We ran r2SCAN on SrCo7Si3 (space group P4/nmm, No. 129) and found that its bulk modulus B is 63 GPa.
We ran B3LYP on Ni2In2O7 (space group Fd-3m) and found that its atomic volume is 10 Å³/atom.
When AlSF(001) surface (space group P4_2/mmc, No. 131) is calculated with r2SCAN (remark: may be polar), the surface energy per unit area is 2.6 J/m².
When calcite CaCO3 is calculated with r2SCAN+rVV10, the heat of formation is -2.5 eV/atom. When it is measured, the formation enthalpy is -1206.9 kJ/mol (calcite, 298 K).